DFT results

DFT (r2SCAN) gives Na3B6O10Cl (P212121) an effective electron mass in the a direction of 0.56 m_e, an electron effective mass me* along the b direction of 0.60 m_e and an electron effective mass along the c axis of 0.63 m_e.

r2SCAN+U predicts that InCrBF₆ (P1, no. 1) has an electron effective mass at 4° from [110] of 1.4 m_e, an electron effective mass at 15° from [101] of 3.7 m_e and an electron effective mass at 11° from [11̄1̄] of 10 m_e.

DFT (r2SCAN) predicts that Cs3Al2H9 (P63/mmc) has an electron effective mass in the ab plane of 0.57 m_e and an electron effective mass along the c axis of 0.45 m_e.

r2SCAN+rVV10 gives TiBa₄Sb₄ (P4₂/nmc, no. 137) an electron effective mass in the ab plane of 0.97 m_e and an electron effective mass along the c axis of 1.1 m_e.

r2SCAN+rVV10 gives AgRb₄I₂Br (P2/m, no. 10) an electron effective mass me* along the b direction of 0.36 m_e, an electron effective mass in a direction tilted 16 degrees from the a axis of 1.1 m_e and an effective mass of electrons at an angle of 16° to the normal of the ab plane of 3.4 m_e.

r2SCAN+rVV10 gives MnPbBaSe₃ (Cmcm, no. 63) an electron effective mass along the c axis of 0.29 m_e, an effective electron mass in the a direction of 1.7 m_e and an electron effective mass me* along the b direction of 4.0 m_e.

DFT (r2SCAN) predicts that SnCuDy₃Se₇ (P6₃, no. 173) has an electron effective mass in the ab plane of 0.92 m_e and an electron effective mass along the c axis of 0.28 m_e.

DFT (r2SCAN) gives ScAg₂YS₄ (P2/m, no. 10) an electron effective mass me* along the b direction of 0.83 m_e, an electron effective mass in a direction tilted 3 degrees from the a axis of 1.4 m_e and an effective mass of electrons at an angle of 3° to the normal of the ab plane of 6.5 m_e.

r2SCAN+rVV10 gives C₃₀H₃₈S₁₂ (P1̄, no. 2) an electron effective mass at 3° from [11̄0] of 0.94 m_e and an electron effective mass in a direction tilted 24 degrees from the a axis of 30 m_e.

r2SCAN+rVV10 gives C₈H₇IO (Cc, no. 9) an electron effective mass in a direction tilted 15 degrees from the a axis of 8.6 m_e, an electron effective mass me* along the b direction of 23 m_e and an effective mass of electrons at an angle of 15° to the normal of the ab plane of 26 m_e.

r2SCAN+U gives MoUCa₂O₆ (R3, no. 146) an electron effective mass in the ab plane of 3.2 m_e and an electron effective mass along the c axis of 2.9 m_e.

r2SCAN+U predicts that CrCuF₆ (R3̄, no. 148) has an electron effective mass in the ab plane of 14 m_e and an electron effective mass along the c axis of 5.6 m_e.